Computed values

DFT (r2SCAN) run on Ca₃Ni₄Sn₄ in I4̄3m finished: formation energy = -0.46 eV per atom
r2SCAN+rVV10 run on Cu2MnSiTe4 in I-42m finished: formation energy = -0.20 eV per atom
r2SCAN0 run on Na₆Mo₁₀O₃₃ in P1̄ finished: formation energy = -2.07 eV per atom
MS2 run on PdCu₃Ga₈ in Pm3̄m finished: formation energy = -0.21 eV per atom
DFT (r2SCAN) run on LaCoN₃ in C2/m finished: formation energy = -0.61 eV per atom
DFT (r2SCAN) run on La12Ni6Ag in Im-3 finished: formation energy = -0.23 eV per atom
DFT (r2SCAN) run on MnFeAs in P6̄2m finished: formation energy = -0.21 eV per atom
r2SCAN+rVV10 run on MgZnSnO₄ in Imma finished: formation energy = -2.19 eV per atom
HSEsol run on MgZn₁₅Be₁₆Te₃₂ in I4̄m2 finished: formation energy = -0.53 eV per atom
DFT (r2SCAN) run on Mn₂In₂Ge in P3̄m1 finished: formation energy = -0.04 eV per atom
r2SCAN+U+rVV10 run on TiSnO₄ in Cmmm, spin-unpolarized finished: formation energy = -2.63 eV per atom
MS2 run on RhZn in Pm-3m finished: formation energy = -0.40 eV per atom
DFT (r2SCAN) run on BaSrAuN in Cmcm finished: formation energy = -0.75 eV per atom
HSE06+D3 run on Sb₂Te₂S in R3̄m finished: formation energy = -0.18 eV per atom
r2SCAN+rVV10 run on CaSn₂F₆ in P1̄ finished: formation energy = -3.06 eV per atom
DFT (r2SCAN) run on Zr4BN in R-3m finished: formation energy = -0.81 eV per atom
r2SCAN+rVV10 run on ErHgIn₂ in Cmcm finished: formation energy = -0.45 eV per atom
DFT (r2SCAN) run on Pd₂Si (palladium silicide) in Fm3̄m finished: formation energy = -0.62 eV per atom [experiment: Pd2Si (P-62m): formation enthalpy = -240 kJ/mol (298 K)]
DFT (r2SCAN) run on ScAl₂B₆ in P6/mmm finished: formation energy = -0.34 eV per atom
DFT (r2SCAN) run on SrMg₃O₄ in Pm3̄m finished: formation energy = -2.59 eV per atom
HSEsol run on Cs₈LaSm₇Ge₈Se₃₂ in P1 finished: formation energy = -1.34 eV per atom
r2SCAN+rVV10 run on KNd₂AgS₄ in Cmcm finished: formation energy = -1.85 eV per atom
DFT (r2SCAN) run on BaAl₅ in P6/mmm finished: formation energy = -0.16 eV per atom
r2SCAN+rVV10 run on K₃Tl(TeO₃)₂ in P3̄ finished: formation energy = -1.50 eV per atom